At the rVV10 level, a sheet of Li2HOCl (P4mm) (2 layers) shows a cleavage energy of 1.14 J/m². According to r2SCAN meta-GGA, Hf_Ta (site 1 of 2) in Ta4Mo3 (R-3m) (on 1 of 16 sublattice sites) has a lattice constant a of 4.573 Å, a lattice constant c of 19.71 Å, a mean distance from the doped site to its 14 nearest neighbours of 3.012 Å and a change in volume per atom of 0.625 %. According to HSE06 hybrid DFT, the (010) surface of NbWMo4 (Cmm2) (11.2 Å film) has a work function of 4.61 eV. At the GGA-PBEsol level, Y2NBi (P4/nmm) shows a volume of 22.7 Å³ per atom. According to DFT-LDA, the (10-10) Ta2Ni3Al surface (P6_3/mmc) (slab thickness = 8.4 Å) (remark: doubtful: it includes the strain energy of another functional's geometry) has a surface energy of 3.30 J/m². At the DFT-LDA level, OsSbTe (P2_1/c) (remark: doubtful: it includes the strain energy of another functional's geometry) shows an energy of formation of -0.12 eV per atom. According to r²SCAN+SOC, a neutral Sc-on-Zn antisite (6-fold site) in Sc2Au2Zn3 (C2/m) (28-atom cell, from the pure elements) (remark: doubtful: it includes the strain energy of another functional's geometry) has a defect formation energy of -0.04 eV. At the HSE06 hybrid DFT level, HfSiC2 (P-4m2) shows a calculated widest gap near the Fermi level of 0.506 eV and a calculated gap between filled and empty levels of 0.506 eV. At the r2SCAN meta-GGA level, Au_Pd (site 2 of 2) in D022 TaPd3 (I4/mmm) (on 1 of 27 sublattice sites) shows a lattice constant a of 3.893 Å, a lattice constant c of 8.047 Å, a mean distance from the doped site to its 12 nearest neighbours of 2.804 Å and a change in volume per atom of 0.420 %. According to HSE06 hybrid DFT, neutral Ge_Sn in Hf2SnGeO8 (Cmm2) (48 atoms per supercell) has a calculated widest gap near the Fermi level of 4.208 eV and a calculated gap between filled and empty levels of 4.208 eV. According to r2SCAN meta-GGA, Ta_Fe (next to 8 Fe) in D03-ordered Fe3Al (on 1 of 24 sublattice sites) has a lattice constant a of 5.810 Å, a mean distance from the doped site to its 8 nearest neighbours of 2.566 Å and a change in volume per atom of 1.253 %. At the BEEF-vdW level, the (110) Pt4Ni surface (I4/m) (slab thickness = 12.9 Å) (remark: doubtful: it includes the strain energy of another functional's geometry) shows a surface energy of 2.01 J/m². At the HSE06 hybrid DFT level, the (110) Ba4SiCl4 surface (C2/m) (slab thickness = 13.2 Å) shows a calculated band gap of 1.04 eV. At the r2SCAN meta-GGA level, the (11-20) surface of MgCd2STe2 (P3m1) (8.8 Å film) shows an ionization potential of 5.92 eV. At the GGA-PBEsol level, neutral V_Sb (site 3 of 5) in Ga5AlPSb5 (P1) (24-atom simulation cell, with respect to the elemental phases) (remark: doubtful) shows a defect formation energy of 2.21 eV. At the v2-sregTM level, the (110) Sc4ZrAg5 surface (P4/mmm) (slab thickness = 9.5 Å) shows a work function of 3.74 eV.